Compound, Case, Theory, Remark, Result
low quartz (silicon dioxide), "complex of S replacing O and a vacant Si site, q = 0, point group C1", PBEsol at r2SCAN's lattice, the defect's name may not fit its relaxed structure, mean distance from S to 2 O neighbours (for the defect's S) 1.615 Å
monoclinic hafnium dioxide, "complex of S replacing O and Ti replacing Hf, C1-symmetric defect at the 3-fold O site, q = +4", r2SCAN meta-GGA, -, mean distance from S to 2 O neighbours (for the defect's S) 1.580 Å; net spin moment 0 μB